DFT-PBEsol gives Mo4BP3 [#194] a G of 130 GPa and a Young's modulus of 330 GPa.

DFT (r2SCAN) gives the (100) surface of ordered PbZr0.5Ti0.5O3 [#107] a surface energy per unit area of 0.99 J m-2.